rev-vdW-DF2 run on clean Ir(111), ordered monolayer of the phosphonic acid C18H39O3P (R-PO(OH)2 → RPO3H* + ½ H2, R = octadecyl), packing density 3.93 molecules/nm², 1 per supercell (remark: this kind of calculation missed its lab check; such changes were mostly too negative) finished: work function shift relative to the uncoated surface = -2.11 eV
r2SCAN+rVV10//rev-vdW-DF2 run on CH3CH2I* → CH2CH2I* + H* on acac-precovered Ru(0001) (2.5 acac/nm²), 1.59 nm² cell, acac: acetylacetonate (remark: the same calculation in rev-vdW-DF2 missed its lab check on clean surfaces' barriers; the barrier may be too high, as the path starts above the reactants' lowest state; the clean surface's cell may differ in width; the clean surface's value is doubtful) finished: TS energy shift, covered minus clean surface, gas-referenced = 2.01 eV
r2SCAN with HSE06 band edges run on Zn2SnO4 [P4122], Ba on Sn's site (remark: such peaks were too low in GaN) finished: emission peak energy for radiative hole capture in charge state -2 = 1.49 eV
rev-vdW-DF2//r2SCAN+rVV10 run on GaN(0001), with OH on three in four of the top Ga atoms and H2O on the rest, reaction O-H* + Si2Cl6 → O-Si(SiCl3)Cl2* + HCl (first ligand exchange; SiCl3 = trichlorosilyl), surface cell area 1.05 nm² (remark: r2SCAN+rVV10 missed its lab check on barriers; a more strongly bound state lies off this path; other bonds change too; the polar slab has an unscreened field) finished: energy barrier measured from the adsorbed state = 0.63 eV
HSEsol run on α-quartz SiO2 [P3221], Ga on Si's site next to interstitial H, in its lowest form at each charge (remark: not checked against measurements) finished: relaxation volume of the defect with charge 0 = 10.5 Å3, strain derivative of the formation energy in charge state 0 under tensile biaxial strain in the (001) plane = -47 meV/%, minimum ∂E_form/∂ε over orientations, uniaxial tension along [100] with lateral relaxation, charge state 0 = -41 meV/%, strain sensitivity of the defect formation energy under [100] uniaxial tensile stress, signed maximum over orientations (q = 0) = -1 meV/%
r2SCAN molecular dynamics run on fluorinated rutile SnO2(110), with 4.7 terminal F and 4.7 bridging F per nm², recoil ejection of F from the surface, topmost F, bonded to 1 surface Sn atom, initial velocity along the outward normal, 1.29 nm² supercell, T = 0 K (remark: not checked against measurements) finished: estimated asymptotic outward kinetic energy of F for an initial recoil energy of 4.687 eV = 0.16 eV, estimated asymptotic outward kinetic energy of F for an initial recoil energy of 6.407 eV = 1.93 eV
HISS run on interstitial O near the interface of a-SiO2 on a-InGaZnO4 (interface model 2), at a depth of 4.0 Å in amorphous InGaZnO4 from interface 2, first shell of 2 In + 1 Zn for defect charge +2 and 2 In + 1 Zn for -2 (remark: one site in one model; a metastable level in HSE06; the glass itself may hold the carrier; the defect moves or rebonds away from this site; not converged with the cell's size; its depth differs with its charge; the same calculation in HSE06 missed its lab check) finished: (0/-1) charge transition level above the a-InGaZnO4 VBM = 2.71 eV
r²SCAN run on amorphous indium-gallium oxide (2:1 In:Ga), 11 O atoms (those within 4 Å of the defect) at an O vacancy holding one H (charge -1; as H on metal; the missing O was bonded to 2 In and 1 Ga; nearest metals In at 1.9 Å, In at 2.0 Å, Ga at 2.8 Å, In at 3.4 Å and In at 3.4 Å) (remark: not checked against measurements; a learned potential made the glass; it may ionize in a larger cell; metals trap two of the electrons, and in HSE06 such forms are almost never as stable as charge +1; includes a lasting rearrangement of the glass; without the cell's charged background, about 0.2 eV higher per unit of positive charge) finished: average O 1s XPS binding-energy shift (initial-state approximation, referenced to the same atoms without the defect) = -0.28 eV
transition-state theory on HSE06-D3(BJ)//r2SCAN+rVV10 run on Si(111) terminated with one Cl per outermost Si atom, etch step H(g) → H (on the site's own Si), with the surface's Si-Si (the named bond) parted (the first reaction of H• near the Si-Si back bond of (*Si)2SiCl2; once the site has reacted with 1 Cl2), surface unit cell of 1.15 nm² (remark: this method missed its lab check on barriers; an adsorbed atom starts beneath the surface; another bond may react more easily; includes the strain of a crowded layer; semilocal DFT tends to lower or remove radicals' barriers) finished: common logarithm of the reaction frequency per free site in s⁻¹ at 25 °C, gas supplied at 1 Torr = 1.9, common logarithm of the reaction frequency per free site in s⁻¹ at 250 °C, gas supplied at 1 Torr = 3.4, common logarithm of the reaction frequency per free site in s⁻¹ at 600 °C, gas supplied at 1 Torr = 4.2
rev-vdW-DF2 run on Si3H8 adsorbate on Si-terminated Mo3Si(110) bearing 7.4 Br atoms nm⁻², 1.35 nm² surface supercell (remark: this method missed its lab check on clean surfaces; it may split as it lands) finished: adsorption energy E_ads (negative = bound) = -0.39 eV
r²SCAN run on one additional H atom incorporated in an amorphous W4N matrix, one supercell, highest-energy transition state of the easiest percolating path, with W atoms at 1.70, 1.77 and 1.80 Å (remark: a learned potential made the glass) finished: Bader charge on H = -0.49 e, approximate partial molar volume of hydrogen (per atom) = 3.4 Å3, maximum host-atom displacement (W atom) = 0.20 Å
PBEsol on rescaled r2SCAN geometries run on cubic rhodium aluminide [Pm-3m, cubic], argon in an interstitial position (Ar_i), in a 1 bar argon atmosphere, barring compound formation (remark: not checked against measurements; the small cell strains the interstitial, raising its energy) finished: log₁₀ solubility of Ar (Ar/host atomic ratio) at 100 °C = -176.8, log₁₀ solubility of Ar (Ar/host atomic ratio) at 400 °C = -100.8, log₁₀ solubility of Ar (Ar/host atomic ratio) at 800 °C = -65.6